Ga₂BAs₃ (space group Cmc2₁) / MACE-MPA-0 (machine-learned potential) / energy of mixing from BAs and GaAs in the P63mc structure: 144.8 meV/atom